Calculated properties

ordered Zr0.5Ti0.5N (110) surface (P4/mmm), 6.6 Å thick by PBEsol → γ_surf 1.46 J m-2
wolframite-type VInO4 (010) surface (P2/c), 17.2 Å thick by SevenNet-0 (machine-learned potential) → γ_surf 0.46 J m-2
altaite (PbTe), (001) face, 9.7 Å thick by PBE (remark: doubtful: it includes the strain energy of another functional's geometry) → γ_surf 0.19 J m-2
β-Sn (100) surface, 11.7 Å thick by PET-OMat-S (machine-learned potential) → γ_surf 0.37 J m-2 [experiment: Sn (I41/amd): mean surface energy 0.685 J/m² (solid-vapour, at the melting point)]
Cu3Pd2 (10-11) surface (R-3m), 9.3 Å thick by PET-OMat-S (machine-learned potential) → γ_surf 1.53 J m-2
L11 CuNi (10-10) surface, 3.5 Å thick by LDA → γ_surf 2.53 J m-2
InGaAlAs3 (P3m1), (11-20) surface, 6.2 Å film by rVV10 (remark: doubtful: it includes the strain energy of another functional's geometry) → γ_surf 0.71 J m-2
GaIn2PAs2 (11-20) surface (P3m1), 4.2 Å thick by PBE → γ_surf 0.34 J m-2
SnPb2Se2Te (010) surface (Imm2), 9.3 Å thick by PET-MAD-S 1.6 (machine-learned potential) → γ_surf 0.25 J m-2
Rb2S3 (100) surface (Cmc21), 11.3 Å thick by PBE+D3(BJ) (remark: doubtful: it includes the strain energy of another functional's geometry) → γ_surf 0.39 J m-2
InSc2N3 (100) surface (C2/m), 4.8 Å thick by PBE (remark: doubtful: it includes the strain energy of another functional's geometry) → γ_surf 2.05 J m-2
CaPbO2 (100) surface (Pmma), 4.9 Å thick by LAK (remark: doubtful: it includes the strain energy of another functional's geometry) → γ_surf 0.38 J m-2
InN (10-10) surface, 6.1 Å thick by SevenNet-0 (machine-learned potential) → γ_surf 1.06 J m-2
tetragonal γ-AlLiO2 (001) surface, 14.1 Å thick by rigid-ion Morse (force field) → γ_surf 2.00 J m-2
ordered In0.5Ga0.5N (010) surface (Cm), 5.0 Å thick by SCAN (remark: doubtful: it includes the strain energy of another functional's geometry) → γ_surf 1.69 J m-2
ordered GaP0.4As0.4Sb0.2 (100) surface (Imm2), 6.0 Å thick by PET-MAD-S 1.6 (machine-learned potential) → γ_surf 0.74 J m-2
CoReB (100) surface (Pnma), 5.6 Å thick by PBEsol → γ_surf 3.77 J m-2
Na3As-type Na3Sb (0001) surface, 19.1 Å thick by SCAN (remark: doubtful: it includes the strain energy of another functional's geometry) → γ_surf 0.30 J m-2
Ge5C (100) surface (Imm2), 5.7 Å thick by PET-OMat-S (machine-learned potential) → γ_surf 0.86 J m-2
Al2InP2As (11-20) surface (P3m1), 6.0 Å thick by LDA (remark: doubtful: it includes the strain energy of another functional's geometry) → γ_surf 0.96 J m-2
MoPt2-type Ni2V (100) surface, 5.1 Å thick by PBE → γ_surf 2.65 J m-2
PdPtSi2 (100) surface (Pmn21), 3.6 Å thick by PET-MAD-S 1.6 (machine-learned potential) → γ_surf 1.28 J m-2
Al4Ni (10-11) surface (R-3m), 4.9 Å thick by MACE-MPA-0 (machine-learned potential) → γ_surf 1.09 J m-2
Zr2HfCN2 (10-10) surface (P-3m1), 8.4 Å thick by PBE (remark: doubtful: it includes the strain energy of another functional's geometry) → γ_surf 2.69 J m-2
rock-salt HfN (001) surface (Fm-3m), 13.5 Å thick by PBEsol → γ_surf 1.71 J m-2
Li4NH (001) surface (I41/a), 9.8 Å thick by LAK (remark: doubtful: it includes the strain energy of another functional's geometry) → γ_surf 0.83 J m-2
FeLiAs (100) surface (P4/nmm), 7.6 Å thick by PBE → γ_surf 1.11 J m-2
rutile TiO2 (100) surface (P42/mnm), 9.2 Å thick by SevenNet-0 (machine-learned potential) → γ_surf 0.55 J m-2 [experiment: TiO2 (rutile, P42/mnm): mean surface energy 2.2 J/m² (surface enthalpy)]
PVO4 (100) surface (I-4), 5.2 Å thick by PET-OMat-S (machine-learned potential) → γ_surf 0.31 J m-2
ordered Sn0.5Si0.5O2 (100) surface (Pmn21), 4.4 Å thick by PBEsol → γ_surf 1.76 J m-2
rock-salt ScN (001) surface (Fm-3m), 4.5 Å thick by PET-MAD-S 1.6+D3(BJ) (machine-learned potential) → γ_surf 1.71 J m-2
MnP-type CrP (Pnma), (001) surface, 8.8 Å film by PBEsol (remark: doubtful) → γ_surf 2.66 J m-2